First-principles data

## InGa2Sb3 (Imm2)
DFT (PBE) results
volume per atom: 32.1 A^3/atom

## Ge1 Ru2 Si1 (Pmn21)
PET-OMAD-S (machine-learned potential) results
volume per atom: 13.8 A^3/atom